- Na₃B₂Ta₂NbO₁₂ (space group Amm2, orthorhombic): PBEsol directional harmonic mean hole mass ⟨1/m_h*⟩⁻¹ 1.857 m_e
- AlTaO4 (space group P-4m2): PBEsol (remark: doubtful) directional harmonic mean hole mass ⟨1/m_h*⟩⁻¹ 0.981 m_e
- B20 RuSi: PBE (remark: doubtful: the gap is so narrow that the bands may be inverted) directional harmonic mean hole mass ⟨1/m_h*⟩⁻¹ 1.397 m_e
- ScAl3N4 (space group Cm): PBEsol directional harmonic mean hole mass ⟨1/m_h*⟩⁻¹ 2.891 m_e
- ScGaP2O8 (space group P-4), +1% biaxial strain in the (001) plane: PBEsol (remark: doubtful) directional harmonic mean hole mass ⟨1/m_h*⟩⁻¹ 5.444 m_e
- Al₃GaB₂As₆ (space group Cm, monoclinic), -1.5% biaxial strain in the (001) plane, other dimensions held: PBE directional harmonic mean hole mass ⟨1/m_h*⟩⁻¹ 0.230 m_e, strain energy E_s 5.604 meV/atom, mean biaxial stress (tension positive) -2.953 GPa
- GeYSb₃Te₇ (space group P3m1, trigonal): LDA directional harmonic mean hole mass ⟨1/m_h*⟩⁻¹ 0.159 m_e
- Mg4GeSiO8 (space group P3m1), -1.6% uniaxial strain along [0001]: rev-vdW-DF2 directional harmonic mean hole mass ⟨1/m_h*⟩⁻¹ 2.672 m_e
- BaPbZr2O6 (space group P4/mmm), +0.5% biaxial strain in the (001) plane: PBE (remark: doubtful) directional harmonic mean hole mass ⟨1/m_h*⟩⁻¹ 1.633 m_e
- TaNSe (space group C2/m, monoclinic): SCAN directional harmonic mean hole mass ⟨1/m_h*⟩⁻¹ 0.844 m_e
- AlB₅N₆ (space group R32, rhombohedral), -1.6% uniaxial strain along [11-20]: GFN1-xTB (tight binding) (remark: doubtful: it relaxed to a cell whose proportions differ from the given one's by over 8%) directional harmonic mean hole mass ⟨1/m_h*⟩⁻¹ 3.072 m_e, strain energy E_s -11.83 meV/atom, σ_uniaxial (tensile > 0) 0.946 GPa
- ZrMgO₃ (space group Cm, monoclinic), -2.4% biaxial strain in the (001) plane: GLLB-SC directional harmonic mean hole mass ⟨1/m_h*⟩⁻¹ 1.593 m_e